{"formula": "adsorbed Si atom on Si-terminated IrSi(011) (MnP structure)", "case": "bulk-terminated, minimum-surface-energy termination", "xc": "r2SCAN + transition-state theory with r2SCAN vibrations", "remark": "this method missed its lab check on pure metals' adatoms; the perfect crystal would probably distort at 0 K; the crystal distorts easily, so it may depend on the cell; may not be converged with the cell's size", "log10 of the mass-transfer surface diffusivity δ_s·D_s in cm^3/s across [100] at 100 °C, stoichiometric composition": -28.3, "log10 of the mass-transfer surface diffusivity δ_s·D_s in cm^3/s across [100] at 300 °C, stoichiometric composition": -22.0, "log10 of the mass-transfer surface diffusivity δ_s·D_s in cm^3/s across [100] at 400 °C, stoichiometric composition": -20.2}